r2SCAN+rVV10 run on CaSc2TiO6 (R-3) (remark: doubtful) finished: harmonic mean of the directional hole effective masses = 1.182 m₀
MS-PBEl run on NbRh₃Al₂ (P4/mmm) finished: average volume per atom = 14.0 Å^3/atom
HSE06 run on Cs₂Rb₃KAt₆ (Cm) finished: mixing energy relative to CsK₂At₃ and CsRb₂At₃ in the P3̄m1 structure = 0.870 meV atom⁻¹
PBEsol run on Mg₄HfGeO₈ (F4̄3m) (remark: without LO-TO splitting) finished: highest optical phonon frequency at Γ = 807 1/cm
PBEsol run on Zr₂ZnIn (Cmmm) finished: bulk modulus B_0 = 107 GPa
PBEsol run on KAlSbH (R3m), -1% equibiaxial strain in (0001) finished: calculated minimum direct energy gap = 2.015 eV
r2SCAN+rVV10 run on BaNiRhP₂ (I4̄m2) finished: DOS within ~0.2 eV of E_F = 0.779 states/eV per atom
vdW-DF-C09 run on Cu₃NbSe₃Te (R3m) finished: electron band mass = 0.98 m₀
HISS run on CrFeCoPb (F4̄3m), at the lattice parameters of CrFeCoGe finished: DOS within ~0.2 eV of E_F = 0.349 states/eV per atom, spin polarization near E_F = 41.32 %, largest atomic spin magnetic moment = 3.497 μ_B
BLYP run on Cs₂PbClI₅ (I4mm) finished: calculated VBM–CBM gap = 0.00 eV
r2SCANh run on BS (Fmm2) finished: calculated minimum direct energy gap = 4.141 eV
rVV10 run on GeSbS₃ (R3m) finished: DOS within ~0.2 eV of E_F = 0.684 states/eV per atom, G_VRH = 9.19 GPa, modulus of elasticity (Hill average) = 25.66 GPa, second-order elastic constant C11 = 74.61 GPa, second-order elastic constant C12 = 43.39 GPa, second-order elastic constant C13 = 28.83 GPa